Simulation summary

compound, symmetry, case, method, result
BaMgAu2Zn2, P-3m1, "(10-10) surface, 7.8 Å film", HSE06, density of states within about 0.2 eV of the Fermi level 0.401 states/eV per atom
NiCu₃, No. 187, -, PBEsol, density of states within about 0.2 eV of the Fermi level 0.534 states/eV per atom; mean Fermi velocity 5.270 10⁵ m/s; largest spin moment on one atom 0.000 μB
Ni2B, Fm-3m, -, PBEsol, density of states within about 0.2 eV of the Fermi level 0.393 states/eV per atom; mean Fermi velocity 5.314 10⁵ m/s
NbVB, No. 139, -, HSE06, density of states within about 0.2 eV of the Fermi level 0.358 states/eV per atom